A (10$\bar{1}$2)-oriented surface of NiIrF$_6$ in P$\bar{3}$1c, no. 163 (top layer 2 F, then 2 F) was studied in r²SCAN, where its calculated E$_g$(surface) equals 0.17 eV. A (11$\bar{2}$3)-oriented surface of ScIr$_3$Si$_7$ in R$\bar{3}$c, no. 167 (top layer Sc, then Si) was studied in r²SCAN, where its work function φ equals 4.0 eV. Within HSE, a substitutional vanadium impurity at the Zr site in Ca$_2$Zr$_3$O$_8$ in C2/m, no. 12 (4h position, fractional coordinates 0, 0.26, 0.5) is found to have a (+/0) thermodynamic transition level above the valence band edge of 2.33 eV, a (+/0) thermodynamic transition level below the conduction band edge of 3.07 eV, a (0/−) thermodynamic transition level above the valence band edge of 3.34 eV, a (0/−) thermodynamic transition level below the conduction band edge of 2.06 eV, a (−/2−) thermodynamic transition level above the valence band edge of 4.72 eV and a (−/2−) thermodynamic transition level below the conduction band edge of 0.68 eV. A (10$\bar{1}$0)-oriented surface of chromium titanium aluminum carbide in P6$_3$/mmc, no. 194 (top layer 0.5 Al (out of TiAl), then Cr (out of CrC), C (out of CrC), TiAl$_{0.5}$ (out of TiAl) and CrC) was studied in r²SCAN, where its site-projected magnetic moment of the outermost Cr atoms equals 1.93 Bohr magnetons. Within r2SCAN on a learned potential's paths, migration of the H interstitial in CeNiSnH in Pnma, no. 62 (path: the easiest) is found to have an E$_{mig}$ of 0.38 eV. Within HSE, interstitial Te in Sc2TeSe2 in Immm is found to have a (0/−) thermodynamic transition level above the valence band edge of 1.33 eV and a (0/−) thermodynamic transition level below the conduction band edge of 0.01 eV. N on O's site in Bi2(SO4)(TeO3)2 in C2/c (site 8f at 0.2 0.39 0.01, in the growth that favours it most) was studied in r2SCAN with HSE06 band edges (remark: further charges may be stable), where its defect formation energy at the valence band maximum (q = +3) equals -1.45 eV, its defect formation energy at the valence band maximum (q = +2) equals 0.35 eV, its defect formation energy at the valence band maximum (q = +1) equals 2.23 eV, its defect formation energy at the valence band maximum (q = 0) equals 3.91 eV and its defect formation energy at the valence band maximum (q = -1) equals 5.41 eV. Al on Si's site next to P on Si's site in 4H-SiC in P63mc was studied in HSE, where its complex binding energy (($\mathrm{Al_{Si}}$–$\mathrm{P_{Si}}$)$^{0}$ from $\mathrm{Al_{Si}}^{-}$ + $\mathrm{P_{Si}}^{+}$, energy cost of separating the pair) equals 0.50 eV. Within r2SCAN with HSE06 band edges, a substitutional Si impurity at the Al site in Sr$_6$YAl(BO$_3$)$_6$ in R$\bar{3}$, no. 148 (in the growth limit that most favours this defect) is found to have a formation energy ΔE$_f$ with the Fermi level at the center of the bandgap of 0.40 eV. Carbon at the bismuth position in BiAlNi2Ti2 in I-42d, no. 122 was studied in r2SCAN with HSE06 band edges (remark: further charges may be stable), where its number of unpaired spins in charge state 0 equals 1 and its number of unpaired spins in charge state -1 equals 0.00. A random alloy of Ga0.733As0.267P in F-43m was studied in r²SCAN (remark: The cell didn't keep the structure that is given, since its atoms moved up to 0.9 Å from their sites and it was strained by 7%, so its values are those of a distorted form), where its average length of the gallium–phosphorus bonds in this structure equals 2.37 Å and its average length of the arsenic–phosphorus bonds in this structure equals 2.54 Å. Within r²SCAN, a dilute Pd impurity in velikite (Cu$_2$HgSnS$_4$) (remark: it replaces Hg; with a chemical potential of 0.0 eV for the replaced atom) is found to have a solution enthalpy referenced to the pure solute element of 0.56 eV. Within r2SCAN with HSE06 band edges, Li on Zn's site in CdZn3Se4 in P-43m (in the growth that favours it most) (remark: further charges may be stable) is found to have a formation energy ΔE$_f$ with the Fermi level at the center of the bandgap of 0.08 eV. Within r2SCAN+rVV10, SrThBr$_6$ in Pmma, no. 51 is found to have an E$_{vac}$ − E$_{CBM}$ (monolayer) of 4.08 eV, a layer thickness z$_{max}$ − z$_{min}$ from atomic coordinates of 9.62 Å, a d$_{interlayer}$ (bulk) of 11.78 Å and a shortest interatomic distance between layers of 3.69 Å. A (101)-oriented surface of MgZn$_2$O$_3$ in Cc, no. 9 (top layer MgZn$_2$O$_3$, then MgZn$_2$O$_3$, from the bulk band edges) was studied in HSE, where its EA equals 3.6 eV. A H interstitial defect in tetragonal lanthanum oxyfluoride was studied in DD-RSH-CAM, where its (+/−) thermodynamic transition level above the valence band edge equals 4.74 eV and its (+/−) thermodynamic transition level below the conduction band edge equals 3.31 eV. Within r2SCAN+rVV10, a (100)-oriented surface of C$_4$H$_6$HgN$_8$ in I4$_1$/a, no. 88 (top layer a half layer of N, then CH, from the bulk band edges) is found to have an EA of 2.8 eV. The O self-interstitial in YSc$_3$O$_6$ in Ia$\bar{3}$, no. 206 was studied in HSE, where its (2+/+) thermodynamic transition level above the valence band edge equals 0.59 eV, its (2+/+) thermodynamic transition level below the conduction band edge equals 4.84 eV, its (+/0) thermodynamic transition level above the valence band edge equals 0.86 eV, its (+/0) thermodynamic transition level below the conduction band edge equals 4.57 eV, its (0/2−) thermodynamic transition level above the valence band edge equals 1.97 eV and its (0/2−) thermodynamic transition level below the conduction band edge equals 3.46 eV. A missing Sr atom in strontianite (strontium carbonate) in Pnma, no. 62 (in the growth limit that most favours this defect) was studied in r2SCAN with HSE06 band edges (remark: further charges may be stable), where its formation energy ΔE$_f$ with the Fermi level at the center of the bandgap equals 0.29 eV. Within HSE, a Schottky defect in rocksalt sodium bromide is found to have a defect formation energy (components far apart, each fully charged) of 1.79 eV. A substitutional O impurity at the P site paired with a missing In atom in zincblende indium(III) phosphide in F$\bar{4}$3m, no. 216 was studied in HSE (remark: O_P–v_In can rearrange into a lower defect), where its metastable (+/0) thermodynamic transition level above the valence band edge equals 0.20 eV and its metastable (+/0) thermodynamic transition level below the conduction band edge equals 1.15 eV. Within r²SCAN, a substitutionally disordered alloy of Mg$_{0.5}$Cd$_{0.5}$CN$_2$ in R$\bar{3}$m, no. 166 is found to have a mean nearest-neighbour Cd–N distance of 2.36 Å and a mean nearest-neighbour Mg–N distance of 2.22 Å. Antisite Hg on the Se sublattice in BaHgSe$_2$ in Pmc2$_1$, no. 26 (Wyckoff site 2a, x = 0, y = 0.23, z = 0.62) was studied in r2SCAN+rVV10 with HSE06 band edges, where its zero-phonon transition energy for hole capture by the q = 0 defect equals 0.98 eV, its Franck-Condon shift d$_{FC}$ for capture of a hole by a center of charge 0 equals 0.31 eV, its average vibrational quantum for hole capture by a center of charge 0 equals 12 meV, its Huang–Rhys factor (lower bound) for hole capture in the 0 charge state equals 25.7, its classical hole capture barrier (q = 0) equals 0.36 eV and its luminescence band maximum for radiative capture of a hole by the defect with charge 0 equals 0.67 eV. Within HSE, a (103)-oriented surface of Ag$_3$InAl$_2$Se$_6$ in I$\bar{4}$, no. 82 (top layer 3 Se, then In$_2$Al, from the bulk band edges) is found to have an ionisation energy of 6.3 eV. A (001)-oriented surface of barium zinc pyrophosphate in P$\bar{1}$, no. 2 (top layer BaO, then 2 O, from the bulk band edges) was studied in HSE, where its EA equals 0.5 eV. A substitutional C impurity at the O site in orthorhombic lanthanum rhodate (4c lattice site at (0.48, 0.25, 0.6) in reduced coordinates) was studied in r2SCAN with HSE06 band edges (remark: further charges may be stable), where its number of unpaired spins in charge state +1 equals 1 and its number of unpaired spins in charge state 0 equals 0.00. Within r²SCAN, the (110) surface of ZrGe2O6 in C2/c (ending in O over O and Zr) is found to have an energy of filled surface states above the top of the valence band of 0.24 eV and a tensile surface stress τ averaged over in-plane directions of 1.7 N/m. Within r²SCAN, a (110)-oriented surface of fcc copper (top layer Cu, then Cu) is found to have a tensile surface stress τ averaged over in-plane directions of 1.8 N/m. A substitutional O impurity at the Sb site in SrMgSbF in P4/nmm, no. 129 (in the growth limit that most favours this defect) was studied in r2SCAN with HSE06 band edges, where its formation energy ΔE$_f$ with the Fermi level at the center of the bandgap equals 1.31 eV. A (01$\bar{1}$2)-oriented surface of ScIn(BO$_3$)$_2$ in R$\bar{3}$, no. 148 (top layer a half layer of O, then a half layer of B$_2$O$_2$, a half layer of O and ScIn) was studied in r²SCAN, where its γ$_{surf}$ equals 1.1 J/m2. Within r²SCAN, a (001)-oriented surface of tetragonal VIr (top layer V, then Ir) is found to have a work function φ of 4.3 eV. Within HSE, a missing O atom in Rb$_2$SbB$_3$O$_8$ in P2$_1$/c, no. 14 (Wyckoff position 4e at (0.05, 0.65, 0.71)) is found to have a (2+/+) thermodynamic transition level above the valence band edge of 2.28 eV, a (2+/+) thermodynamic transition level below the conduction band edge of 3.39 eV, a (+/0) thermodynamic transition level above the valence band edge of 2.41 eV and a (+/0) thermodynamic transition level below the conduction band edge of 3.26 eV.